Computed values

Task: estimate the DFT (r2SCAN) result for Sc8AsP5Te2 [#71].
Answer: volumetric mass density 4.262 g/cm³, mean NN distance 2.677 Å, cell parameter a 7.723 Å, b lattice parameter 7.779 Å, c-axis lattice parameter 10.95 Å and average nearest-neighbor distance at the 6-coordinate Te site 2.858 Å

Q: What does hybrid DFT (HSE06) give for SnPtO4 [#65] (biaxial ε∥ = +1.5%, (100) plane)?
A: The V/N is 11.7 Å3/atom.

Q: What does r²SCAN+rVV10 give for Ba2NiAg3Si2 [#156]?
A: The E_form is -0.19 eV atom⁻¹.

Task: estimate the HSE03 result for Mn4AlC2As [#187] (NM calculation).
Answer: average DOS within approximately ±0.2 eV of the Fermi level 0.560 states/eV per atom and total energy relative to the ferromagnetically initialized calculation 1400 meV per Mn atom